First-principles data

compound  system  functional  remark  result
C_O in the TiN(001)/a-HfO₂/TiN(001) stack  2.3 Å from the electrode's outer plane at interface 1, at a site bonded to 2 Hf + 1 Ti, 8.6×10¹³ per cm²  r2SCAN meta-GGA  one site in one model; includes another atom's leaving its site  number of Bader electrons that the electrode gains from the defect -0.81; length of the C atom's shortest bond, to Hf 2.060 Å; Bader charge of the C atom -1.87 e
Nb_Al substitution in the TiN(001)/amorphous Al₂O₃/TiN(001) sandwich containing 5.2 extra O per nm²  2.2 Å from the electrode's outer plane at interface 1, at a site bonded to 1 N + 5 O, 8.6×10¹³ per cm²  DFT (PBEsol)  one site in one model  number of Bader electrons that the electrode gains from the defect 0.60; Bader charge of the Nb atom 2.65 e
substitutional F on the O site in the Ti₃AlC(001)/m-HfO₂(001)/Ti₃AlC(001) metal–insulator–metal stack  5.4 Å from the electrode's outer plane at interface 1, in the monoclinic HfO2, at a site bonded to 3 Hf, 7.5×10¹³ per cm²  r2SCAN meta-GGA  one site in one model  number of Bader electrons that the electrode gains from the defect 0.55; Bader charge of the F atom -0.81 e; length of the F atom's shortest bond, to Hf 2.180 Å